Computed values

| Formula | Space group | System | lab value | Method | Computed minimum direct band gap [eV] |
|---|---|---|---|---|---|
| Zr3TiSe8 | No. 25 | 2D sheet, 1 layer | - | vdW-DF-C09 | 0.662 |
| K2RbCl3 | I4/mmm | (110) surface, 6.3 Å film | - | HSE06@PBE | 6.103 |
| Ga3NAs2 | No. 156 | (11-20) face, 5.6 Å film | - | DFT (PBEsol) | 0.719 |
| GaAlN2 | P3m1 | (11-20) surface, 4.7 Å film | - | PBE0@PBE | 3.571 |
| SnSi3 | No. 31 | - | - | DFT (LDA) | 0.283 |
| Zn2SeTe | No. 160 | (11-20) face, 4.2 Å film | bulk ZnSe0.5Te0.5 (alloy, F-43m): band gap = 2.3 eV | HSE06@PBE | 3.206 |
| Pb4TeSSe2 | No. 99 | - | - | hybrid DFT (HSE06) | 0.635 |
| Al4P3As | No. 8 | (010) face, 5.9 Å film | - | HSE06@PBE | 1.095 |
| HfTiGe2Te8 | No. 8 | 2D sheet, 1 layer | - | hybrid DFT (HSE06) | 1.218 |
| C | No. 206 | (001) face, 4.5 Å film, hydrogen-capped | bulk C (diamond, Fd-3m): smallest direct gap = 7.02 eV (single crystal, 295 K, type IIb, optical) | rSCAN | 3.208 |
| Al3InN4 | Cm | (010) surface, 8.0 Å film | - | DFT (r2SCAN) | 1.975 |
| berndtite (SnS2) | No. 164 | - | smallest direct gap = 2.88 eV (CdI2 type, single crystal, forbidden direct transitions, optical absorption) | GLLB-SC | 2.835 |